TlFe2S2 in Cmcm, (150) surface, ending in S over TlFe2, from the bulk band edges | DFT-r2SCAN | electron affinity 3.78 eV
(110)-oriented tetragonal MgBeSe2 surface in I-42d, top layer Se, then MgBe, from the bulk band edges | DFT-r2SCAN | electron affinity 2.96 eV